DFT results

SiN:H (amorphous, H content 20 at.%, model Si44N62H26), one H2O molecule, diffusion bottleneck in a single cell, Si9N9 ring, centred 1.7 Å from the closest atom of the pristine glass, closest contact H···H at 1.36 Å by r2SCAN on r2SCAN+rVV10 geometries (remark: not checked against measurements; the glass is a bond-switching model; for the intact gas, which may also react with the glass) => gas permeation barrier, taken as the maximum insertion energy along the easiest path through the glass with respect to the free gas 0.44 eV, migration barrier from the lowest-energy site to the highest saddle point on the most favorable path through the glass 0.94 eV
c-Si, defect pair of a substitutional N impurity and the H interstitial, charge 0, C3v symmetry, local vibrational mode: the highest of 3, mainly a stretch of Si-H by DFT (r2SCAN) => mode kinetic energy fraction on the defect H 0.97, fractional contribution to the mode kinetic energy from a Si neighbour 1.47 Å away from the H of the defect 0.03, angle between ⟨111⟩ and the displacement of the defect H atom 0 °
clean (100)-oriented TiN surface, N atom (in H9NSi3; bonded to 3 Si, and to Ti of the surface) of reacted trisilylamine (rearranged), adsorbed at an areal density of 0.86/nm² by r2SCAN on r2SCAN+rVV10 geometries (remark: other products may be lower) => initial-state Bader charge of N (no core hole) -2.24 e, final-state partial charge on N from Bader analysis, including the charge of the core hole -1.73 e, extra electrons in the adsorbate's Bader volumes with the core hole relative to the ground state (overestimate of charge transfer) 0.50
dissociative ionization of gaseous SnClI into SnI + Cl⁺ + 2 e⁻ by electron impact by ωB97M-V//ωB97X-D3(BJ) (remark: not checked against measurements) => thermochemical threshold at 0 K 16.79 eV
reaction Ni(CH2CHCH2)* → Ni* + CH2CHCH2* on Ni-terminated δ-Ni2Si(100) (axes b < a < c) by harmonic transition-state theory on rev-vdW-DF2 (remark: this method missed its lab check on barriers; the saddle has no imaginary mode on a rigid slab) => log10 k_fwd (s⁻¹) at 200 °C 10.0, log10 k_fwd (s⁻¹) at 300 °C 10.5, log10 k_fwd (s⁻¹) at 400 °C 10.9, log₁₀(k_−1/s⁻¹), reverse step, per site with θ = 1 for each reacting adsorbate, T = 300 °C 10.6
OH-terminated α-cristobalite SiO2(101) with 4.9 single Si-OH groups per nm², loss peak (mostly the O-H stretch of OH bonded to Si) in the infrared difference spectrum (after less before, reacting groups only, field normal to the surface, 20 cm-1 line width) of the step O-H* + Ru(EtCp)(dmpd) → O-Ru(EtCp)* + Hdmpd (dmpd = 2,4-dimethylpentadienyl), supercell cross-section 1.6 nm² by r2SCAN+rVV10 (remark: not checked against measurements; the product may have lower forms) => lost infrared intensity, normalised to one cell and quoted for a single line of matching height 8.5 km/mol
the reaction MoCl5* → MoCl4* + Cl* on Mo(110) precovered with 14.3 Zn per nm², 1.12 nm² cell by harmonic transition-state theory on RPBE//rev-vdW-DF2 (remark: may be too fast, as any rise to the separated fragments isn't counted) => log10 k_fwd (s⁻¹) at 200 °C 10.3, log10 k_fwd (s⁻¹) at 300 °C 10.7, log10 k_fwd (s⁻¹) at 400 °C 11.0, log10 of the fraction of gas-phase collisions with the surface that lead to reaction at 300 °C 0.0
elementary step SiFCH3* + * → CH3* + SiF* on Si-terminated NiSi2(111) by r2SCAN+rVV10//rev-vdW-DF2 (remark: not checked against measurements) => ΔE of reaction with adsorbates at infinite separation -0.14 eV